## ordered NbS0.5Se1.5, freestanding sheet, on the lattice of Re2SSe3
PBEsol results
remark: doubtful
work function φ: 5.3 eV

## Sr2RuSnO6 (C2/m)
LDA results
remark: doubtful: it includes the strain energy of another functional's geometry
E_form: -2.4 eV atom⁻¹

## cubic IKO6Pb2 (Fm-3m, #225)
PBEsol results
remark: doubtful
harmonic average of the effective mass of holes over crystal directions: 2.260 m0

## W3Co8Al (R3m), on the lattice of Nb3Co8Al
PBE results
net magnetization: 0.5 μB/atom

## orthorhombic Si4Ta3Zr (Pmm2, #25), at 1.5 GPa
PBEsol results
longest Ta–X distance (X = first-shell neighbor): 2.958 Å
relative volume change: -0.905 %

## AlB3P4 (Pmm2)
r²SCAN results
remark: doubtful: it includes the strain energy of another functional's geometry
E_form: 0.0 eV atom⁻¹

## cubic Ca3O4Zn (Pm-3m, #221)
PBEsol results
ρ: 4.077 g cm⁻³
⟨dNN⟩: 2.334 Å
length of lattice vector a: 4.667 Å
Ca-site bond length averaged over the 6 nearest neighbours: 2.334 Å

## rhombohedral Ga6InN7 (R-3m, #166)
PET-OMat-S (machine-learned potential) results
minimum optical phonon frequency ω_min at the Γ point (imaginary modes negative): 64.36 cm^-1

## MgBr2, sheet
PBEsol results
EA: 2.5 eV

## monoclinic CaHfNi4Si4 (C2/m, #12), +2% uniaxial strain along [100]
PBEsol results
V/N: 14 Å3/atom

## hexagonal ordered Ta0.5Nb0.5C (P-6m2, #187)
PBE results
remark: without LO-TO splitting
ω_max(Γ): 671 cm^-1

## orthorhombic Al2NiPt (Pmn21, #31), -1% biaxial strain in the (100) plane
PBEsol results
length of lattice vector a: 4.156 Å
b-axis length: 5.081 Å
cell parameter along the c axis: 5.094 Å
ρ: 9.501 g cm⁻³
⟨dNN⟩: 2.478 Å
shortest center-to-vertex distance in the Pt coordination polyhedron: 2.511 Å

## triclinic Al2InN4Sc (P1, #1), P1 order with 56% unlike pairs
HSE06 results
remark: doubtful: it includes the strain energy of another functional's geometry
relative energy vs. Pm ordering: -8.168 meV/atom

## Fe3Ni3O8 (Imm2), +1.6% uniaxial strain along [001], other dimensions held
PBEsol results
remark: doubtful
⟨dNN⟩: 1.899 Å
shortest center-to-vertex distance in the O coordination polyhedron: 1.868 Å
longest O–X distance (X = first-shell neighbor): 2.018 Å

## tetragonal AuGeSc (P4/nmm, #129)
PET-OMat-S (machine-learned potential) results
relative energy vs. F-43m ordering: 281.2 meV/atom

## orthorhombic Nb2O5 (Pbam, #55), +1% uniaxial strain along [010], other dimensions held
CHGNet 0.3.0 (machine-learned potential) results
remark: doubtful: it relaxed to a cell whose proportions differ from the given one's by over 8%
E_strained − E_unstrained: 0.154 meV/atom
applied uniaxial stress (σ > 0 for tension): 0.299 GPa